DFT results

With r2SCAN molecular dynamics, we obtain for the recoil ejection of GeH from the surface of H-Ge(111) with one Ge-H bond on each topmost Ge atom (7.214 eV of recoil energy imparted along the outward normal to the entire GeH moiety, attached via 3 Ge–Ge bonds with its Ge lying 1.55 Å beneath the topmost atom, 1.25 nm² simulation cell, 0 K, single run) a rise of the GeH (at 13.56 fs) of 0.580 Å, a rise of the GeH (at 26.65 fs) of 1.06 Å, a rise of the GeH (at 42.05 fs) of 1.52 Å, a rise of the GeH (at 63.59 fs) of 2.01 Å, a rise of the GeH (at 92.33 fs) of 2.51 Å and a rise of the GeH (at 129.98 fs) of 3.02 Å.